DFT results

formula & symmetry & system & method & result \\
\hline
Fe5Co2Ni5 & C2/m & - & DFT (PBEsol) & lattice constant a 10.54 Å; lattice constant b 3.545 Å; lattice constant c 7.712 Å; density 8.883 g/cm³; mean distance to the nearest neighbour 2.438 Å; β of the conventional cell 116.4 ° \\
NbWS$_4$ & No. 10 & - & rev-vdW-DF2 & volume 18.6 Å³ per atom \\
Pt$_4$AgPdPb$_2$ & No. 12 & on the lattice of Pt4AgPdGe2 & HSE06 hybrid DFT & calculated band gap 0.00 eV \\
Ba$_2$ScAuO$_6$ & No. 225 & - & HSE06 hybrid DFT & calculated band gap 2.89 eV \\